{"formula": "OsScTl₄O₄F₄", "sg": "Cmmm, No. 65", "xc": "HSE06", "calculated E_g [eV]": 2.17}